First-principles data

formula	case	method	remark	C_Q(¹⁷O) [MHz]	electric-field-gradient (EFG) asymmetry η
melt-quenched amorphous InGaZnO4 (quench rate 270 K/ps)	O atom (bonded to 3 In and 1 Ga; 3.26 Å from the defect) at interstitial H (charge -1; as a hydroxyl; nearest metals Ga at 2.5 Å, Zn at 2.6 Å, Zn at 2.7 Å, In at 2.7 Å and Zn at 2.8 Å)	r2SCAN	such values missed their lab check; a learned potential made the glass; it may ionize in a larger cell; metals trap two of the electrons, and in HSE06 such forms are almost never as stable as charge +1; includes a lasting rearrangement of the glass	3.14	0.08